r2SCAN+U, quasi-harmonic to first order gives Cr2TiO5 (Cmcm, orthorhombic) an orientation-averaged CLTE at room temperature calculated with r²SCAN+U of 4.8 ppm/°C, an average linear CTE (300–1000 K, r2SCAN+U) of 6.3 ppm/°C, a Grüneisen γ (r²SCAN+U, 300 K) of 0.992 and a r2SCAN+U thermal pressure coefficient at room temperature of 2.65 MPa/K.
r2SCAN+U+rVV10, quasi-harmonic to first order predicts that NaMn3Br8 (C2/m) has an orientation-averaged CLTE at room temperature calculated with r²SCAN+U of 28.8 ppm/°C, a Grüneisen γ (r²SCAN+U, 300 K) of 1.03 and a r2SCAN+U thermal pressure coefficient at room temperature of 1.55 MPa/K.
r2SCAN+U, quasi-harmonic to first order gives NiHfF6 (R-3, rhombohedral) an orientation-averaged CLTE at room temperature calculated with r²SCAN+U of 37.0 ppm/°C, a Grüneisen γ (r²SCAN+U, 300 K) of 0.44, a r2SCAN+U thermal pressure coefficient at room temperature of 1.06 MPa/K, a thermal expansion coefficient along the a axis at room temperature (r2SCAN+U) of 61.1 ppm/°C, a b-axis thermal expansion coefficient at room temperature (r2SCAN+U) of 61.1 ppm/°C and a r2SCAN+U CTE along c at room temperature of -11.1 ppm/°C.
r2SCAN+U, quasi-harmonic to first order predicts that delafossite cuprous ferrite has an orientation-averaged CLTE at room temperature calculated with r²SCAN+U of 5.9 ppm/°C, an average linear CTE (300–1000 K, r2SCAN+U) of 7.3 ppm/°C, a Grüneisen γ (r²SCAN+U, 300 K) of 0.90 and a r2SCAN+U thermal pressure coefficient at room temperature of 2.56 MPa/K.
r2SCAN+U, quasi-harmonic to first order predicts that CaCu3Sn4O12 (Im-3, cubic) has an orientation-averaged CLTE at room temperature calculated with r²SCAN+U of 6.1 ppm/°C, an average linear CTE (300–1000 K, r2SCAN+U) of 7.5 ppm/°C, a Grüneisen γ (r²SCAN+U, 300 K) of 1.27 and a r2SCAN+U thermal pressure coefficient at room temperature of 3.59 MPa/K.
r2SCAN+U, quasi-harmonic to first order predicts that Mn7SiO12 (I41/acd) has an orientation-averaged CLTE at room temperature calculated with r²SCAN+U of 7.7 ppm/°C, an average linear CTE (300–1000 K, r2SCAN+U) of 9.2 ppm/°C, a Grüneisen γ (r²SCAN+U, 300 K) of 1.41 and a r2SCAN+U thermal pressure coefficient at room temperature of 4.10 MPa/K.
r2SCAN+U, quasi-harmonic to first order predicts that nickel pyrovanadate (Ni2V2O7) (P21/c, monoclinic) has an orientation-averaged CLTE at room temperature calculated with r²SCAN+U of 6.7 ppm/°C, an average linear CTE (300–1000 K, r2SCAN+U) of 8.1 ppm/°C, a Grüneisen γ (r²SCAN+U, 300 K) of 0.86 and a r2SCAN+U thermal pressure coefficient at room temperature of 2.29 MPa/K.
r2SCAN+U, quasi-harmonic to first order predicts that BaCu3O4 (Pm-3n, cubic) has an orientation-averaged CLTE at room temperature calculated with r²SCAN+U of 14.5 ppm/°C, an average linear CTE (300–1000 K, r2SCAN+U) of 15.9 ppm/°C, a Grüneisen γ (r²SCAN+U, 300 K) of 2.02 and a r2SCAN+U thermal pressure coefficient at room temperature of 5.72 MPa/K.
r2SCAN+U, quasi-harmonic to first order predicts that tetragonal perovskite PbVO3 has an orientation-averaged CLTE at room temperature calculated with r²SCAN+U of 10.2 ppm/°C, a Grüneisen γ (r²SCAN+U, 300 K) of 0.57, a r2SCAN+U thermal pressure coefficient at room temperature of 1.38 MPa/K, a thermal expansion coefficient along the a axis at room temperature (r2SCAN+U) of 5.6 ppm/°C, a b-axis thermal expansion coefficient at room temperature (r2SCAN+U) of 5.6 ppm/°C and a r2SCAN+U CTE along c at room temperature of 19.3 ppm/°C.